DFT results

rhombohedral CdSSeZn (R3m) was studied in r²SCAN, where its formation energy equals -0.81 eV atom⁻¹. Within HSE, orthorhombic CoGe3Pd3Ti2 (Amm2) is found to have an electronic DOS in a window of about ±0.2 eV centered on the Fermi energy of 0.351 states/eV per atom, a DOS spin polarization near EF of -4.27 % and a maximum site-projected spin moment of 2.243 μB. trigonal Cl6GeIn2 (P-3m1) was studied in SCAN+rVV10, where its harmonic average of the effective mass of holes over crystal directions equals 1.024 m_0. Ag5Al2 (I4/mmm) (at 2.5 GPa) was studied in GGA-PBEsol, where its R(589 nm) equals 68.11 %, its index of refraction at 589 nm equals 1.576, its k (589 nm) equals 3.624, its index of refraction at 193 nm equals 1.092 and its k (193 nm) equals 1.343.